wurtzite ZnO with Li on 16.7% of the cation sites and In on 16.7% of the cation sites, stress-free, one quasi-random Zn32Li8In8O48 cell, lowest unconstrained path found for polarization reversal in 48 formula units / HSE06 on r2SCAN+rVV10 geometries / calculated band gap (at the transition state): 1.96 eV
wurtzite AlN with Si on 6.25% of the cation sites and compensating vacancies on 2.08% of the cation sites, (0001) film at 0% biaxial strain, one quasi-random Al44Si3N48 cell / HSE06 on r2SCAN+rVV10 geometries (remark: this method missed its lab check) / calculated band gap (counting any defect levels): 4.03 eV
cation-deficient wurtzite ZnO with 2.08% of cation sites vacant to compensate Zr on 2.08% of cation sites, 0 GPa, Zn46ZrO48 quasirandom supercell, single configuration / HSE06 on r2SCAN+rVV10 geometries (remark: this method missed its lab check) / calculated band gap (counting any defect levels): 2.37 eV
polar orthorhombic (Pca21) ZrO2, (011) film at -1% biaxial strain, uniform polarization reversal through the tetragonal structure / HSE06 on r2SCAN+rVV10 geometries / calculated band gap (at the transition state): 5.84 eV
tetragonal P42/nmc HfO2 with Ti substituting 12.5% of the cations, εxx = εyy = 0% referred to the polar phase's (111) plane, this phase's own lowest-energy orientation, one SQS realization, Hf28Ti4O64 / GGA-PBEsol (remark: not checked against measurements; the tetragonal cell is distorted, and is tetragonal only on average) / calculated band gap (counting any defect levels): 3.25 eV
lanthanum and tantalum co-doped Hf0.5Zr0.5O2, monoclinic P21/c polymorph, 6.25% and 6.25% of cation sites respectively, εxx = εyy = +2% referred to the polar phase's (001) plane, this phase's own lowest-energy orientation, one SQS realization, Hf14Zr14La2Ta2O64 / r²SCAN (remark: not checked against measurements) / calculated band gap (counting any defect levels): 4.08 eV
Sc,Mo-codoped polar orthorhombic ZrO2 (Pca2₁) with 12.5% Sc and 6.25% Mo on the cation sites, 0 GPa, Zr26Sc4Mo2O64 quasirandom supercell, single configuration / r²SCAN (remark: not checked against measurements) / calculated band gap (counting any defect levels): 2.14 eV
wurtzite Zn0.67Mg0.33O with substitutional Li on 8.33% of cations, charge-compensated by O vacancies on 4.17% of the O sublattice, 0 GPa, Zn28Mg16Li4O46 quasirandom supercell, single configuration / HSE06 on r2SCAN+rVV10 geometries (remark: this method missed its lab check) / calculated band gap (counting any defect levels): 3.26 eV
barium and tantalum co-doped Hf0.5Zr0.5O2, monoclinic P21/c polymorph, 3.12% and 6.25% of cation sites respectively, 0 GPa, Zr15Hf14Ta2BaO64 quasirandom supercell, single configuration / HSE06 on r2SCAN+rVV10 geometries (remark: not checked against measurements) / calculated band gap (counting any defect levels): 4.92 eV
wurtzite-type AlN with zinc substituted on 8.33% and hafnium on 8.33% of the cation sites, +1% biaxially strained (0001) film, disorder represented by a single Al40Zn4Hf4N48 SQS, concerted polarization flip through the flat-layered hexagonal structure / HSE06 on r2SCAN+rVV10 geometries / calculated band gap (at the transition state): 3.28 eV
layered hexagonal (held flat) ZnO with S on 2.08% of the anion sites, stress-free, Zn48O47S cell / GGA-PBEsol (remark: the same calculation in HSE06 missed its lab check) / calculated band gap (counting any defect levels): 0.79 eV
antipolar orthorhombic (Pbca) Hf0.5Zr0.5O2 co-doped with 3.12 cat.% Sc and 3.12 cat.% P, 0 GPa, Hf15Zr15ScPO64 quasirandom supercell, single configuration / DFT-LDA (remark: not checked against measurements) / calculated band gap (counting any defect levels): 3.76 eV